| Formula | Space group | Functional | Remark | Electron effective mass m* [m0] |
|---|---|---|---|---|
| AlP2Y | P3m1, trigonal | vdW-DF2 | - | 0.18 |
| AgF6RbTi | P312, trigonal | BEEF-vdW | doubtful | 6.08 |
| Mg4O7Zn3 | I4/mmm, tetragonal | GGA-PBEsol | - | 0.34 |
| Zn4STe3 | I-42m | HSE | - | 0.14 |
| HKRb2Te | P4/mmm, tetragonal | r2SCAN+D3(BJ)-ATM | - | 0.45 |
| Br5ClSn2Sr | Cm, monoclinic | GGA-PBEsol | - | 0.88 |
| CaGa4O8Zn | F-43m, cubic | LDA (VWN) | - | 0.25 |
| NO2SrTa | Ima2, orthorhombic | GGA-PBEsol | - | 0.46 |
| AsBe2PRa | Cmcm, orthorhombic | DFT-LDA | doubtful: the gap is so narrow that the bands may be inverted | 0.50 |
| HgLi2Se3SnTe | Cm, monoclinic | GGA-PBEsol | - | 0.11 |
| Na2SbTe4Y | P2/m, monoclinic | r²SCAN | doubtful | 0.21 |
| Al2Ga2SSe4Te | Pm, monoclinic | HSE06+D3(BJ) | doubtful | 0.31 |
| GeSe6SiZn2 | R3, rhombohedral | TASK | doubtful | 0.16 |
| CdMgN4Pb2 | I-4, tetragonal | HSE | doubtful: the gap is so narrow that the bands may be inverted | 0.04 |
| CdGeSe4Zn | I-4, tetragonal | GGA-PBEsol | - | 0.11 |
| B2Ga3P5 | Imm2, orthorhombic | DFT-LDA | doubtful: the gap is so narrow that the bands may be inverted | 0.31 |